First-principles data

GdMn2B6 (Immm) / r2SCAN / mass density: 6.66 g/cm3 / cohesive energy per atom: 5.85 eV atom⁻¹ / D(EF): 0.21 per eV per atom
KBaPt2As2 (P-6m2) / r2SCAN / mass density: 7.60 g/cm3 / cohesive energy per atom: 4.14 eV atom⁻¹ / D(EF): 0.94 per eV per atom
Na2GaBO4 (Pc) / r2SCAN / mass density: 3.69 g/cm3 / energy relative to the most stable decomposition products: 53 meV/atom / cohesive energy per atom: 5.01 eV atom⁻¹
CaCu6O8 (Fm-3m) / r2SCAN / mass density: 4.75 g/cm3 / cohesive energy per atom: 4.25 eV atom⁻¹ / D(EF): 0.31 per eV per atom
CsNaSiO3 (R3m) / r2SCAN / mass density: 3.10 g/cm3 / cohesive energy per atom: 4.81 eV atom⁻¹
BaCl2F8 (I422) / r2SCAN / mass density: 3.04 g/cm3 / energy relative to the most stable decomposition products: 35 meV/atom / cohesive energy per atom: 2.68 eV atom⁻¹
NdRh2Si2 (I4/mmm) / r2SCAN / mass density: 7.95 g/cm3 / energy relative to the most stable decomposition products: -88 meV/atom / D(EF): 0.49 per eV per atom
Cs2ThF6 (P-3) / PBEsol / mass density: 5.21 g/cm3
AuInO2 (P6_3/mmc) / r²SCAN+rVV10 / mass density: 9.80 g/cm3 / energy relative to the most stable decomposition products: 32 meV/atom / cohesive energy per atom: 4.24 eV atom⁻¹
Rb2MgSnO4 (Pnnm) / r²SCAN+rVV10 / mass density: 5.51 g/cm3 / energy relative to the most stable decomposition products: 65 meV/atom / cohesive energy per atom: 4.35 eV atom⁻¹
LiAlH4 (I-4) / r2SCAN / mass density: 0.68 g/cm3 / energy relative to the most stable decomposition products: 42 meV/atom / cohesive energy per atom: 2.60 eV atom⁻¹ [experiment: LiAlH4 (P21/c): cohesive energy 1472.7 kJ/mol (standard enthalpy of atomisation at 298 K); LiAlH4 (monoclinic, P21/c): density 0.92 g/cm³ (298 K)]
Li2CuF6 (P4_2/mnm) / r2SCAN / mass density: 3.47 g/cm3 / energy relative to the most stable decomposition products: 26 meV/atom / cohesive energy per atom: 3.52 eV atom⁻¹
NdAlTeO6 (P312) / r²SCAN+rVV10 / mass density: 5.83 g/cm3 / energy relative to the most stable decomposition products: -8 meV/atom
SrCaMnAlO5 (Cm) / r²SCAN+U+rVV10 / mass density: 4.30 g/cm3
Sr6Mn5Re6O32 (R-3) / r2SCAN / mass density: 5.94 g/cm3 / energy relative to the most stable decomposition products: 53 meV/atom / cohesive energy per atom: 5.58 eV atom⁻¹ / D(EF): 0.10 per eV per atom
KCrVO6 (P2_1) / r²SCAN+U / mass density: 2.18 g/cm3 / energy relative to the most stable decomposition products: 60 meV/atom
Ba3Ti2Tc2O11 (C2/m) / r²SCAN+U / mass density: 6.35 g/cm3
TlPbCuO2 (P-1) / r²SCAN+rVV10 / mass density: 8.54 g/cm3 / cohesive energy per atom: 3.87 eV atom⁻¹
Mn3Ru3Si2P (P-62m) / r2SCAN / mass density: 7.63 g/cm3 / energy relative to the most stable decomposition products: 1 meV/atom / cohesive energy per atom: 5.17 eV atom⁻¹ / D(EF): 0.41 per eV per atom
HoRhIn (P-62m) / r2SCAN / mass density: 10.19 g/cm3 / energy relative to the most stable decomposition products: 7 meV/atom / D(EF): 0.52 per eV per atom
CaSb2F12 (R-3) / r²SCAN+rVV10 / mass density: 4.02 g/cm3 / energy relative to the most stable decomposition products: 7 meV/atom / cohesive energy per atom: 4.10 eV atom⁻¹
MoKrCl3 (P6_3/mmc) / r2SCAN / mass density: 2.95 g/cm3 / energy relative to the most stable decomposition products: 3 meV/atom / cohesive energy per atom: 2.88 eV atom⁻¹
LuMnAl (P4_122) / r2SCAN / mass density: 7.60 g/cm3 / energy relative to the most stable decomposition products: -17 meV/atom / cohesive energy per atom: 4.11 eV atom⁻¹ / D(EF): 0.88 per eV per atom
BeV2O6 (I-42d) / r2SCAN / mass density: 2.11 g/cm3 / energy relative to the most stable decomposition products: 15 meV/atom / cohesive energy per atom: 5.90 eV atom⁻¹